Computed values

| crystal | space group | system | functional | remark | result |
|---|---|---|---|---|---|
| bixbyite In2O3 | Ia-3 | Rh on In's site, on the In site with 6 O neighbours at a mean 2.18 Å, net spin 2 μB at charge +2 and 1 μB at charge +1 | r2SCAN + one-dimensional multiphonon theory with HSE06 coupling | the carrier changes its orbital on the way; the host also self-traps holes; the repulsion is overstated; such values missed their lab check badly, and real capture can be far faster | direct multiphonon capture cross-section at 300 K (hole capture at charge +1) 1e-22 cm² |
| ferroelectric t-PbTiO3(001) (P4mm) between (001)-oriented chromium plates with no voltage across them | - | 16 cation planes thick, ending in TiO2 below and PbO above, bcc Cr strained to fit the film, abrupt single-domain model, polarized away from the top interface | r2SCAN+rVV10 | not checked against measurements; carriers spilled into the film in r2SCAN+rVV10, so barriers and fields reflect a pinned band edge, not the interface | out-of-plane polarization in the film's middle as a share of the bulk's 97 % |